- Au(111) under 3% of biaxial tension: r2SCAN+rVV10 d-band center of surface-layer Au relative to the Fermi level -3.59 eV